Simulation summary

| formula | symmetry | case | theory | remark | result |
|---|---|---|---|---|---|
| orthorhombic calcium platinum oxide (Ca2PtO4) | Pbam, no. 55 | (100) facet, 5.7 Å thin film | MACE-MPA-0+D3(BJ) (machine-learned potential) | - | surface energy 1.97 J/m2 |
| hexagonal intermetallic BaCu2In | P63/mmc, no. 194 | (10-10) facet, 11.7 Å thin film | r2SCAN | - | calculated band gap 0.00 eV |
| Sr2CuSi | R3m | - | r2SCAN | - | unit-cell parameter a 4.221 angstrom; lattice constant c 24.64 angstrom |
| tetragonal Cs2TeCl4Br2 | I4/mmm, no. 139 | - | HSE06 | - | calculated band gap 3.08 eV |
| tetragonal lanthanum tin germanide (La2SnGe2) | P4/mbm, no. 127 | - | HSE06 | - | near-Fermi-level density of states (DOS, window half-width ≈ 0.4 eV) 0.355 states/eV per atom |
| trigonal lanthanum palladium boride (La2Pd6B) | P-3m1, no. 164 | neutral B self-interstitial, supercell of 27 atoms | HSE06 | - | near-Fermi-level density of states (DOS, window half-width ≈ 0.4 eV) 0.204 states/eV per atom |
| rhombohedral intermetallic CaCuZnAl | R3m, no. 160 | - | r2SCAN | - | unit-cell parameter a 4.255 angstrom; lattice constant c 15.34 angstrom |
| tetragonal intermetallic Y5IrZn4 | P4/mmm, no. 123 | (110) facet, 7.4 Å thin film | HSE06 | - | near-Fermi-level density of states (DOS, window half-width ≈ 0.2 eV) 0.650 states/eV per atom |
| tetragonal Li2AlBS4 | I-4, no. 82 | Be-for-B substitution, 1/8 substitution | PBEsol | - | substitution energy E_sub 0.39 eV |
| tetragonal intermetallic Rh2ZnIn2 | P4/mbm, no. 127 | (100) facet, 13.0 Å thin film | r²SCAN+SOC | - | calculated band gap 0.00 eV |
| beta-HCoO2 | - | (10-10) facet, 8.2 Å thin film | HISS | - | calculated band gap 0.00 eV |
| tetragonal intermetallic ZrIn3 | I4/mmm, no. 139 | (100) facet, 4.2 Å thin film | r2SCAN | - | near-Fermi-level density of states (DOS, window half-width ≈ 0.2 eV) 0.784 states/eV per atom |
| monoclinic lanthanum platinum gold germanide (La4PtAu3Ge8) | Cm, no. 8 | - | r2SCAN | - | mass per unit volume 9.106 g/cm3; avg. NN distance rNN 2.677 angstrom; unit-cell parameter a 8.953 angstrom; cell parameter along the b axis 8.922 angstrom; lattice constant c 9.067 angstrom; β (conventional cell) 104.5 degrees |
| rhombohedral magnesium manganese indium selenide (MgMnIn4Se8) | R3m, no. 160 | S-for-Se substitution (next to 3 In and 1 Mg), 1/16 substitution | LDA | not the ground state; doubtful: it includes the strain energy of another functional's geometry | substitution energy E_sub -0.39 eV |
| CdZnTe2 | R3m | Al substituting for Zn, 1 in 7 | r2SCAN | - | calculated maximum bandgap in the neighbourhood of the Fermi energy 1.142 eV; calculated electronic gap between occupied and empty levels 0.000 eV |
| trigonal titanium gallium carbide (Ti10Ga6C) | P-31m, no. 162 | - | HSE06 | - | formation enthalpy -0.58 eV atom⁻¹ |